Simulation summary

Q: What does r2SCAN meta-GGA give for TlLi2BiCl6 (R-3) (at 0.5 GPa)?
A: The calculated min. direct gap is 3.682 eV.

Q: What does LMBJ give for monoclinic In2Sc3GaN6 (indium scandium gallium nitride) (Pm)?
A: The calculated min. direct gap is 2.571 eV.

Q: What does HSE06 hybrid DFT give for Bi6O8S (R-3)?
A: The calculated min. direct gap is 2.997 eV.

Task: estimate the B1WC result for C31H16Br2N9 (P-1) (at 3 GPa).
Answer: calculated min. direct gap 0.471 eV

Q: What does HSE06+D3 give for monoclinic Bi3SbSeTe5 (Pm) (+1% biaxial strain in the (001) plane)?
A: The calculated min. direct gap is 0.509 eV, the strain energy per atom is 1.819 meV per atom and the mean biaxial stress (tension positive) is 0.681 GPa.

Task: estimate the HSE06 hybrid DFT result for trigonal SrGaSiH (P3m1) (+2.4% biaxial strain in the (10-10) plane).
Answer: calculated min. direct gap 1.594 eV, strain energy per atom 7.357 meV per atom and mean biaxial stress (tension positive) 2.556 GPa

Task: estimate the DSH result for trigonal GaBN2 (P3m1) (+2% biaxial strain in the (0001) plane).
Answer: calculated min. direct gap 5.197 eV

Task: estimate the HSE06 hybrid DFT result for In5P2As2Sb (C2).
Answer: calculated min. direct gap 0.654 eV

Q: What does HSE06 hybrid DFT give for orthorhombic Li2SnSe2Te (Cmc2_1) (at 0.5 GPa)?
A: The calculated min. direct gap is 2.646 eV.

Q: What does DSH give for tetragonal Rb2ScAlF4Cl4 (I4/mmm)?
A: The calculated min. direct gap is 8.896 eV.

Q: What does RS-DDH give for tetragonal AlB4N5 (I-4m2) (-0.5% biaxial strain in the (100) plane)?
A: The calculated min. direct gap is 5.704 eV.

Task: estimate the HSEsol result for triclinic AuGaCl4 (gold gallium chloride) (P-1) (on the lattice of HgGaCl4).
Answer: calculated min. direct gap 3.443 eV

Q: What does MS0 give for monoclinic Ta2SnO6 (tantalum tin oxide) (C2/c) (+2% uniaxial strain along [010], other dimensions held)?
A: The calculated min. direct gap is 2.449 eV.

Task: estimate the HSE06+D3(BJ) result for trigonal ZnAl2GeO6 (P-3m1).
Answer: calculated min. direct gap 0.222 eV

Task: estimate the r²SCAN0 result for orthorhombic GeClF3 (Cmc2_1) (at 3 GPa).
Answer: calculated min. direct gap 7.348 eV

Task: estimate the GW (G0W0 from r²SCAN) result for C14H24Sn2 (C2/m).
Answer: calculated min. direct gap 7.515 eV

Q: What does r²SCAN+D3(BJ) give for monoclinic Si2H2Cl4 (P2_1/c)?
A: The calculated min. direct gap is 5.016 eV.

Task: estimate the rev-vdW-DF2 result for rhombohedral Pb3Hg2S5 (lead mercury sulfide) (R3m).
Answer: calculated min. direct gap 0.692 eV

Q: What does GW (G0W0 from HSE06) give for Ba2SBr2 (R-3m)?
A: The calculated min. direct gap is 5.574 eV.

Task: estimate the rev-vdW-DF2 result for monoclinic AuCl3 (auric chloride) (P2_1/c).
Answer: calculated min. direct gap 1.119 eV

Q: What does HSE06+D3 give for triclinic C9H8BrNO2 (P-1) (at 6 GPa)?
A: The calculated min. direct gap is 2.339 eV and the directional harmonic mean hole mass ⟨1/m_h*⟩⁻¹ is 0.832 m0.

Task: estimate the GW (G0W0 from HSE06) result for Si2H8N2 (P21/c) (at 2 GPa).
Answer: calculated min. direct gap 5.267 eV

Task: estimate the GW (G0W0 from r²SCAN) result for rhombohedral Sn2BiNbO6 (tin bismuth niobium oxide) (R3) (+1.5% uniaxial strain along [11-20]).
Answer: calculated min. direct gap 3.764 eV

Task: estimate the HSE06 hybrid DFT result for Pb2MgSe3 (Immm) (+3% biaxial strain in the (001) plane, other dimensions held).
Answer: calculated min. direct gap 1.651 eV, directional harmonic mean hole mass ⟨1/m_h*⟩⁻¹ 0.225 m0, strain energy per atom 17.11 meV per atom and mean biaxial stress (tension positive) 3.260 GPa

Task: estimate the HSE06 hybrid DFT result for tetragonal K5CuO2Te (P4/mmm).
Answer: calculated min. direct gap 2.597 eV

Q: What does r²SCAN+D3(BJ) give for orthorhombic C2H3N (methyl cyanide) (Cmc2_1) (at 3 GPa)?
A: The calculated min. direct gap is 6.636 eV.

Task: estimate the HSE06+D3(BJ) result for V2Se5 (Pmmn).
Answer: calculated min. direct gap 1.097 eV

Task: estimate the GW (G0W0 from r²SCAN) result for rhombohedral Cu3AuS2 (copper gold sulfide) (R32) (+1.5% uniaxial strain along [0001]).
Answer: calculated min. direct gap 1.758 eV

Q: What does DFT-LDA give for monoclinic Sr2YVO6 (strontium yttrium vanadium oxide) (P2_1/c) (at 8 GPa)?
A: The calculated min. direct gap is 1.738 eV.

Q: What does DFT-LDA give for orthorhombic KCaClBr2 (Cmcm)?
A: The calculated min. direct gap is 4.477 eV.

Task: estimate the DFT (PBEsol) result for HfOSe (P4/nmm) (-0.75% biaxial strain in the (110) plane).
Answer: calculated min. direct gap 0.640 eV

Q: What does HSE06 hybrid DFT give for trigonal InAl5As4Sb2 (P3m1)?
A: The calculated min. direct gap is 0.266 eV.